Calculated properties

HSE06 run on Al2ScN3 (space group P3m1), neutral Al vacancy (V_Al) (site 2 of 4), periodic cell with 48 atoms (remark: doubtful) finished: computed largest E_g near the Fermi energy = 1.562 eV
EAM (force field) run on PtTa2 (space group I4/mcm) finished: Hill-averaged shear modulus G_H = 59.70 GPa, Young's modulus (Voigt–Reuss–Hill average) = 162.5 GPa, elastic modulus C11 = 270.5 GPa, elastic modulus C12 = 195.5 GPa, elastic modulus C13 = 146.9 GPa, elastic modulus C33 = 249.1 GPa
PET-MAD-S 1.6 (machine-learned potential) run on MgSc2Pd4Sn (space group R-3m) finished: average volume per atom = 17.2 Å³/atom
HSE06 run on AlHf2Ge4 (space group P-4m2) finished: elastic modulus C33 = 141.9 GPa, elastic modulus C44 = 74.74 GPa, ν (Hill average) = 0.266
r2SCAN-L run on VCr2Mn (space group I4/mmm) (remark: doubtful: it includes the strain energy of another functional's geometry) finished: enthalpy of formation = -0.05 eV/atom
r2SCAN+SOC run on Sc4AuGa3 (space group P4/mmm), Pt substituting for Au, 1 in 4 finished: substitution energy = -0.86 eV
r2SCAN run on Au4Ca3Ge2 (space group C2/m) finished: lattice parameter along the a axis = 10.68 Å, unit-cell parameter b = 4.551 Å, lattice constant c = 8.756 Å
r2SCAN+rVV10 run on Nb3Au2 (space group I4/mmm), Co substituting for Au, 25% Co finished: density of states within about 0.4 eV of the Fermi energy = 0.832 states/eV per atom
PBEsol run on Al2CrTi3C2 (space group P3m1), Ti-site vanadium (site 3 of 3), site fraction 1/12 finished: substitution energy = 0.37 eV
PBEsol run on Ag3Pd4 (space group I4/mmm), (101) facet, d_slab = 8.3 Å finished: surface energy per unit area = 1.62 J m⁻²
PBEsol run on PtFe3, (100)-oriented slab, thickness ≈ 7 Å, Mo substituted for the outermost Fe finished: mean distance to the closest neighbouring atom = 2.527 Å, thickness t measured between outermost atomic centres = 5.679 Å, nearest-neighbor distance between a substituted site and the rest of the film = 2.433 Å
r2SCAN run on MgCdCuZn3O6 (space group P3) finished: enthalpy of formation = -1.53 eV/atom
HSE12 run on NdSF (space group P4/nmm), (100) facet, d_slab = 5.8 Å finished: computed bandgap = 3.00 eV; vs experimental value: bulk NdSF (tetragonal, PbFCl type, P4/nmm): optical gap 2.6 eV (diffuse reflectance)
r2SCAN run on In4Ni2MgCa (space group Amm2), (010) facet, d_slab = 10.5 Å finished: mean distance to the closest neighbouring atom = 2.655 Å, height difference between the highest and lowest nuclei in the film = 8.690 Å, shortest interatomic distance = 2.564 Å
r2SCAN+rVV10 run on PtTiGe2 (space group Pmc21) (remark: doubtful: it includes the strain energy of another functional's geometry) finished: enthalpy of formation = -0.48 eV/atom
r2SCAN+rVV10 run on CuPd3Fe (space group Cmcm), (010) facet, d_slab = 8.9 Å finished: net spin moment = 0.89 μB/atom
mBEEF run on AuGaTe3 (space group P-1), (010) surface, 19.2 Å film finished: ionization potential = 4.92 eV
mBEEF run on Pd2ZrSr (space group P4/mmm), (110) facet, d_slab = 7.2 Å (remark: doubtful) finished: density of states within about 0.2 eV of the Fermi energy = 0.673 states/eV per atom
DD-r2SCANH+SOC run on Ge8SSe3Te4 (space group Pm) finished: computed largest E_g near the Fermi energy = 0.697 eV, computed energy of the lowest unoccupied state relative to the highest occupied state = 0.697 eV
HSE06 run on BaSrPt2Pb6 (space group Amm2) finished: density of states within about 0.4 eV of the Fermi energy = 0.344 states/eV per atom
HSE06 run on thortveitite-type Sc2Ge2O7, Ge-site Ru (Ru_Ge), site fraction 1/6 finished: substitution energy = 3.76 eV
rev-vdW-DF2 run on H2HgNCl (space group Pmma) finished: average volume per atom = 15.3 Å³/atom
rVV10 run on In2Te5(II), two-dimensional (2D) nanosheet, number of layers: 3 finished: orientationally averaged effective hole mass (harmonic average) = 0.475 m0
HSE06 run on CuBa4NaC2O10 (space group I-42m), neutral C vacancy (V_C), periodic cell with 36 atoms finished: computed largest E_g near the Fermi energy = 2.240 eV, computed energy of the lowest unoccupied state relative to the highest occupied state = 2.240 eV
r2SCAN run on Sn3Ag2Se8 (space group C2/m) finished: lattice parameter along the a axis = 13.06 Å, unit-cell parameter b = 7.626 Å, lattice constant c = 6.924 Å
PBEsol run on Hf6Al2N (space group Fm-3m), neutral C interstitial, 36-atom cell finished: density of states within about 0.4 eV of the Fermi energy = 0.690 states/eV per atom
LDA run on SnWS3Se (space group Pmm2), Sn-site Ga (Ga_Sn) (next to 6 S), Ga doping level: 12.5% finished: density of states within about 0.4 eV of the Fermi energy = 0.379 states/eV per atom
r2SCAN run on AlGa3Zn4Ca2 (space group C222), Ga-site Ge (Ge_Ga) (5-fold site), site fraction 1/9 finished: substitution energy = -0.20 eV
PBEsol run on GaIrFeTi (space group F-43m) (remark: without LO-TO splitting) finished: top zone-centre optical mode = 260 cm^-1
WC run on Ga4Ti2Ca (space group I4/mmm) finished: density of states within about 0.4 eV of the Fermi energy = 0.788 states/eV per atom
LAK run on TaNb2SiC4 (space group P3m1), neutral Ta vacancy, 32-atom cell, from the pure elements (remark: doubtful: it includes the strain energy of another functional's geometry) finished: E_form = 3.38 eV
PET-OMat-S (machine-learned potential) run on Co2RhIr (space group I-4m2) finished: enthalpy of formation = 0.04 eV/atom